formula, case, theory, remark, result
zinc blende Al0.75Sc0.25N with Zn on 2.08% of the cation sites and O on 2.08% of the anion sites, "stress-free, one quasi-random Al35Sc12ZnN47O cell", r2SCAN+rVV10, -, unit-cell volume per cation site 22.67 Å3
Ga/Ta co-doped tetragonal ZrO2 (P42/nmc) with 12.5% Ga and 12.5% Ta on the cation sites, "fully relaxed Zr24Ga4Ta4O64 supercell, one special quasi-random structure", r2SCAN+rVV10, -, unit-cell volume per cation site 33.19 Å3
"polar orthorhombic (Pca2_1) HfO2, Al on 12.5% of cation sites, Ti on 6.25% of cation sites, compensating O vacancies on 3.12% of O sites", "fully relaxed Hf26Al4Ti2O62 supercell, one special quasi-random structure", r2SCAN+rVV10, the polar phase is strongly distorted, unit-cell volume per cation site 32.43 Å3; mean polar displacement of the anions from their fluorite sites 0.165 Å
nonpolar orthorhombic Pbcn polymorph of HfO2 at cation fractions of 6.25% Al and 6.25% Ta, "fully relaxed Hf28Al2Ta2O64 supercell, one special quasi-random structure", r2SCAN+rVV10, -, unit-cell volume per cation site 35.59 Å3